Simulation summary

PBEsol predicts that C2LaRu (Cmcm, orthorhombic) has a mean atomic volume of 13.9 Å³/atom.